BeHgGeSe4 (I-4) was studied in DFT (PBEsol), where its lowest optical phonon at the zone centre (negative if imaginary) equals 51.78 cm⁻¹.